First-principles data

Within r²SCAN, SrZrGeO₅ (C2/c) is found to have a net magnetization of 0.00 μ_B/atom. The (20-1) surface of KAlTi3O8 (Cm) was studied in r²SCAN, where its surface energy σ equals 0.63 J/m2.